Calculated properties

At the DFT-r2SCAN level, Mn6 Sn6 Y1 [P6/mmm] shows a ΔHf of -0.19 eV per atom. At the DFT-r2SCAN level, CaTcO3 [R-3c] shows a ΔHf of -2.41 eV per atom. According to DFT-r2SCAN, BaBe(PO4)F [Cc] has a ΔHf of -3.18 eV per atom. According to r2SCAN+U, Cr3 In2 O12 [R32] has a ΔHf of -1.67 eV per atom. At the DFT-r2SCAN level, Cr1 F6 Mo1 [P2₁/c] shows a ΔHf of -2.84 eV per atom. According to DFT-r2SCAN, Hf2CoRhAs2 [R3m] has a ΔHf of -0.93 eV per atom. At the DFT-r2SCAN level, O2 Se1 Y2 [P3̄m1] shows a ΔHf of -3.42 eV per atom. According to DFT-r2SCAN, Li1 Mo1 O2 [P2₁/m] has a ΔHf of -2.09 eV per atom. According to DFT-r2SCAN, N4 Sc3 Zr2 [R3̄m] has a ΔHf of -1.87 eV per atom. At the DFT-r2SCAN level, Cd1 F6 Lu1 Rb1 [P3̄] shows a ΔHf of -3.44 eV per atom. At the r2SCAN+rVV10 level, Cu1 La1 Mg1 Te3 [Cmcm] shows a ΔHf of -1.12 eV per atom. At the HSEsol level, Ag1 Br6 Pd1 Rb2 [I4/mmm] shows a ΔHf of -1.02 eV per atom. According to DFT-r2SCAN, Br1 C3 Ta3 Ti2 [P3̄m1] has a ΔHf of -0.91 eV per atom. According to DFT-r2SCAN, Ge1 Na2 Ni1 [Cmcm] has a ΔHf of 0.01 eV per atom. According to r2SCAN+U, Mn1 O3 [Pm3̄m] (spin-restricted) has a ΔHf of -0.44 eV per atom. According to DFT-PBE, B10 Er3 V2 [P6/mmm] has a ΔHf of -0.68 eV per atom. According to r2SCAN+rVV10, CrI2 [I41/amd] has a ΔHf of -0.59 eV per atom. In experiments on CrI2 (phase not stated), the formation enthalpy is -37.8 kcal/mol (298 K). At the DFT-r2SCAN level, LiGeBO4 [I-4] shows a ΔHf of -2.26 eV per atom. According to DFT-r2SCAN, anti-K2NiF4-type Ba₄Sb₂O has a ΔHf of -1.79 eV per atom. According to DFT-r2SCAN, Cr4 Fe1 K1 Se8 [F4̄3m] has a ΔHf of -0.71 eV per atom. At the DFT-r2SCAN level, ZnGaO(PO4) [C2/m] shows a ΔHf of -2.15 eV per atom. At the r2SCAN+rVV10 level, Li3 P1 S4 [I4̄2m] shows a ΔHf of -1.07 eV per atom. At the DFT-r2SCAN level, KLi2Be3P3 [P63/mmc] shows a ΔHf of -0.55 eV per atom. At the DFT-r2SCAN level, BaIr2Se4 [P21/m] shows a ΔHf of -0.90 eV per atom.